W2N in P63/mmc, neutral Xe at an interstitial site, 24-atom supercell; r²SCAN; largest shift of a host atom: 2.996 Å
TlMg2 in P31m, neutral H at an interstitial site, 54-atom supercell; r²SCAN; largest shift of a host atom: 0.159 Å
Sn3Ge5Se5Te3 in Pm, neutral Ge monovacancy (site 2 of 5), 32-atom supercell; rVV10; largest shift of a host atom: 1.281 Å
PtMnBaO6 in P312, neutral H at an interstitial site, 27-atom supercell; r²SCAN; largest shift of a host atom: 0.363 Å
Cd4Se3Te in Pm, neutral H at an interstitial site, 32-atom supercell; r²SCAN; largest shift of a host atom: 0.648 Å
RbClF in I4/mmm, neutral native F interstitial, 30-atom supercell; r²SCAN; largest shift of a host atom: 0.116 Å
Sn3Ge2SiN8 in R3m, neutral N monovacancy (site 3 of 4), 56-atom supercell; r²SCAN; largest shift of a host atom: 0.294 Å
Zn4S2SeTe in P3m1, neutral native Se interstitial, 32-atom supercell; GGA-PBEsol; largest shift of a host atom: 1.507 Å
Zn7CdS6Se2 in P3m1, neutral Li at an interstitial site, 48-atom supercell; r²SCAN; largest shift of a host atom: 0.191 Å
Sn4TiS2Se8 in P3m1, neutral antisite Se on the S sublattice (site 1 of 2), 60-atom supercell; r2SCAN+D3(BJ) (remark: doubtful: the cells may differ in a second way, such as a distortion that only some of them made, so their differences needn't come from the stated change); largest shift of a host atom: 0.159 Å
PbCl2 in Fm-3m, neutral Cl interstitial, 24-atom cell; r2SCAN+rVV10 (remark: doubtful: the cell, or its vacuum, may be too small for this result); largest shift of a host atom: 3.450 Å
Mg3CdSn2O6 in Pm, neutral Mg interstitial, 24-atom cell; HSE06+D3; largest shift of a host atom: 1.149 Å